{"compound": "Sc5O2", "space_group": "C2/c", "system": "(510) facet", "method": "RPBE", "remark": "on (510), next to Sc", "ΔE‡(NH3* dissociation, RPBE) [eV]": 0.56, "NH3 dissociation TS energy (RPBE) [eV]": -0.086, "dissociative chemisorption energy of NH3 with fragments on neighbouring sites at the RPBE level [eV]": -2.68}